compound & symmetry & case & theory & calculated band-gap energy [eV] \\
\hline
hexagonal Mg$_2$ZnO$_3$ & P$\bar{6}$m2 & - & PBE0@PBE & 4.5 \\
hexagonal ZrCo$_6$Ge$_3$Si$_3$ & P$\bar{6}$m2 & -1% (0001) biaxial strain & GGA-PBEsol & 0.0 \\
cubic Mo$_6$GaAs & Pm$\bar{3}$ & - & AM05 & 0.0 \\
cubic PdAuAgIn & F$\bar{4}$3m & +1.5% biaxial (111) strain at constant perpendicular cell length & LDA (VWN) & 0.0 \\